First-principles data

pristine Ir(111), surface Ir atom (bonded to 9 Ir, and to N of the adsorbate; 0.1 Å above the adsorbate-free surface's top heavy atom; one of 3 alike) beside the adsorbed product of the step Ti(NMe2)3* → Ti(NMe2)2* + NMe2* (earlier: Ti(NMe2)4 dissociates at its bond to NMe2), coverage 0.98 × 10¹⁴ cm⁻² by r2SCAN ΔSCF on r2SCAN+rVV10 geometries (remark: its lab check passed, but had no case like this; the product may have lower forms) => Ir 4f7/2 binding energy (referenced to the Fermi level, calibrated to one measured line) 60.71 eV, Ir 4f7/2 chemical shift referenced to the substrate's own Ir 4f7/2 line -0.10 eV, Ir 4f7/2 initial-state shift vs. the substrate line -0.20 eV, core-hole screening contribution to the Ir 4f7/2 BE shift relative to the substrate signal 0.10 eV